MS0 run on TaVWRu (P4mm), -4.5% strain along [110], no Poisson relaxation finished: electronic density of states near the Fermi level (within about 0.2 eV) = 0.395 states/eV per atom, average Fermi velocity = 4.041 10⁵ m/s, strain energy E_s = 44.89 meV/atom, σ_uniaxial (tensile > 0) = -21.86 GPa
HSE06 run on Pt2B (P63/mmc), [0001]–[11-20] shear strain: +2.25% finished: electronic density of states near the Fermi level (within about 0.2 eV) = 0.488 states/eV per atom, strain energy E_s = -0.287 meV/atom, stress in shear = -0.166 GPa
LDA run on Sc2IrCo (Fm-3m) finished: electronic density of states near the Fermi level (within about 0.2 eV) = 0.403 states/eV per atom, average Fermi velocity = 3.909 10⁵ m/s, largest on-site spin moment = 0.000 μ_B, spin polarisation of the electronic states near the Fermi level = 16.71 %
HISS run on WRh (Pmma) finished: electronic density of states near the Fermi level (within about 0.2 eV) = 0.554 states/eV per atom, average Fermi velocity = 6.219 10⁵ m/s
AM05 run on Ti4SnPN2 (P-6m2) finished: electronic density of states near the Fermi level (within about 0.2 eV) = 0.524 states/eV per atom
PBEsol run on TaPt2 (Immm) finished: electronic density of states near the Fermi level (within about 0.2 eV) = 0.507 states/eV per atom, average Fermi velocity = 6.220 10⁵ m/s
r²SCAN+SOC run on In2AlN2Sb (P3m1) (remark: doubtful) finished: electronic density of states near the Fermi level (within about 0.2 eV) = 0.233 states/eV per atom
HLE17 run on Y2Sc6N (Fm-3m) finished: electronic density of states near the Fermi level (within about 0.2 eV) = 1.793 states/eV per atom
LDA run on B2 cobalt aluminide, [001]–[110] shear strain: +4.5% finished: electronic density of states near the Fermi level (within about 0.2 eV) = 0.463 states/eV per atom, average Fermi velocity = 3.194 10⁵ m/s, strain energy E_s = 11.22 meV/atom, stress in shear = 7.328 GPa
WC run on alpha-NbPd3 finished: electronic density of states near the Fermi level (within about 0.2 eV) = 0.480 states/eV per atom, average Fermi velocity = 4.559 10⁵ m/s
LDA run on trimolybdenum phosphide (Pm-3n) (remark: doubtful) finished: electronic density of states near the Fermi level (within about 0.2 eV) = 0.526 states/eV per atom
HISS run on ScZr3N4 (Pm-3m) finished: electronic density of states near the Fermi level (within about 0.2 eV) = 0.199 states/eV per atom
PBEsol run on A15 V3Ga (Pm-3n), -3% biaxial strain in the (001) plane finished: electronic density of states near the Fermi level (within about 0.2 eV) = 1.383 states/eV per atom, average in-plane stress (tensile positive) = -7.295 GPa
HSE03 run on Rh2Ni3 (Immm) (remark: doubtful: the cell isn't fully relaxed) finished: electronic density of states near the Fermi level (within about 0.2 eV) = 0.513 states/eV per atom, spin polarisation of the electronic states near the Fermi level = -54.58 %, largest on-site spin moment = 1.089 μ_B
BEEF-vdW run on AuAg3 (I4/mmm) finished: electronic density of states near the Fermi level (within about 0.2 eV) = 0.283 states/eV per atom, average Fermi velocity = 12.46 10⁵ m/s
vdW-DF-cx run on diamond-cubic germanium, pressure: 1 GPa finished: electronic density of states near the Fermi level (within about 0.2 eV) = 0.014 states/eV per atom
WC run on IrAg7 (Fm-3m), (001) in-plane biaxial strain of +3% finished: electronic density of states near the Fermi level (within about 0.2 eV) = 0.405 states/eV per atom
PBEsol run on CV2 (P-3m1), +3% uniaxial strain along [0001], other dimensions held finished: electronic density of states near the Fermi level (within about 0.2 eV) = 0.514 states/eV per atom, average Fermi velocity = 2.050 10⁵ m/s, strain energy E_s = 13.06 meV/atom, σ_uniaxial (tensile > 0) = 12.84 GPa
HSE06 run on A15 V3Sn, uniaxially strained by -1% along [110] finished: electronic density of states near the Fermi level (within about 0.2 eV) = 0.810 states/eV per atom, strain energy E_s = 0.048 meV/atom, σ_uniaxial (tensile > 0) = -0.357 GPa
HISS run on nickel monoboride (Cmcm), uniaxially strained by -1.5% along [010] finished: electronic density of states near the Fermi level (within about 0.2 eV) = 0.173 states/eV per atom, average Fermi velocity = 7.297 10⁵ m/s, strain energy E_s = 2.302 meV/atom, σ_uniaxial (tensile > 0) = -6.315 GPa
r²SCAN+SOC run on Zr2W3Al (R-3m) finished: electronic density of states near the Fermi level (within about 0.2 eV) = 0.892 states/eV per atom
TM run on Ti2CuAg3 (P-6m2), (11-20) in-plane biaxial strain of +0.75% finished: electronic density of states near the Fermi level (within about 0.2 eV) = 0.762 states/eV per atom, strain energy E_s = 1.027 meV/atom, average in-plane stress (tensile positive) = 1.750 GPa
r²SCAN+rVV10 run on Hf2VMo2 (R-3m), +3.6% uniaxial strain along [11-20], other dimensions held finished: electronic density of states near the Fermi level (within about 0.2 eV) = 1.016 states/eV per atom
PBEsol run on La2YO3 (P-3m1), (0001) in-plane biaxial strain of +2.4% finished: electronic density of states near the Fermi level (within about 0.2 eV) = 0.428 states/eV per atom, strain energy E_s = 10.47 meV/atom, average in-plane stress (tensile positive) = 4.637 GPa
rev-vdW-DF2 run on MnFe2Pt (R-3m) (remark: not the ground state) finished: electronic density of states near the Fermi level (within about 0.2 eV) = 0.912 states/eV per atom, average Fermi velocity = 3.094 10⁵ m/s, spin polarisation of the electronic states near the Fermi level = -17.44 %, largest on-site spin moment = 3.051 μ_B
LDA run on Ti2Co3 (I4/mmm), cell parameters taken from Fe2Co3 finished: electronic density of states near the Fermi level (within about 0.2 eV) = 0.895 states/eV per atom, spin polarisation of the electronic states near the Fermi level = -19.56 %, largest on-site spin moment = 0.321 μ_B
r²SCAN run on VTi2W3 (P4/mmm) finished: electronic density of states near the Fermi level (within about 0.2 eV) = 1.362 states/eV per atom
HSE06 run on CsCl-type CoGa, (111) in-plane biaxial strain of +3% finished: electronic density of states near the Fermi level (within about 0.2 eV) = 0.292 states/eV per atom, average Fermi velocity = 3.809 10⁵ m/s, strain energy E_s = 23.73 meV/atom, average in-plane stress (tensile positive) = 10.50 GPa
LDA run on InSnSb (P3m1), uniaxially strained by +1.5% along [0001] finished: electronic density of states near the Fermi level (within about 0.2 eV) = 0.389 states/eV per atom, average Fermi velocity = 9.246 10⁵ m/s, σ_uniaxial (tensile > 0) = 0.383 GPa
GAM run on SrCu3 (R-3m) finished: electronic density of states near the Fermi level (within about 0.2 eV) = 0.414 states/eV per atom, average Fermi velocity = 7.103 10⁵ m/s
HSE06 run on Sr2Cd2SiGe (P4mm) finished: electronic density of states near the Fermi level (within about 0.2 eV) = 0.159 states/eV per atom
TM run on Ti2CoAl3 (R-3m), cell parameters taken from Ti2AgAl3 finished: electronic density of states near the Fermi level (within about 0.2 eV) = 1.025 states/eV per atom